Calculated properties

At the DFT (PBEsol) level, a Ti2InGa(110) slab (space group P4/mmm) (d_slab = 8.1 Å) shows a density of states within about 0.2 eV of the Fermi energy of 1.080 states/eV per atom.

According to HSE06 hybrid DFT, a LuTlPo2(11-20) slab (space group R-3m) (d_slab = 13.2 Å) has a computed Eg^dir of 1.481 eV.

At the HSE06 hybrid DFT level, a Rb2HOCl(010) slab (space group P21/m) (d_slab = 8.8 Å) shows an E_vac − E_CBM of 1.21 eV.

At the MS-PBEl level, a LiMoOsAl(110) slab (space group F-43m) (d_slab = 4.3 Å) shows a density of states within about 0.2 eV of the Fermi energy of 0.911 states/eV per atom.

At the r2SCAN meta-GGA level, a RbSnCl2I(110) slab (space group P21/m) (d_slab = 9.2 Å) shows an E_vac − E_CBM of 2.79 eV.

According to HSE12s, an AgCd2AlO4(100) slab (space group I-42m) (d_slab = 5.1 Å) (remark: doubtful: this k-mesh is coarse for a metal) has an E_vac − E_VBM of 7.22 eV.

At the HISS level, a freestanding sheet of NbMo2Se6 shows an E_vac − E_VBM of 6.08 eV.

According to DFT (PBEsol), a Li3Ba2NbN4(001) slab (space group C2/c) (d_slab = 14.3 Å) has a computed energy band gap of 1.78 eV.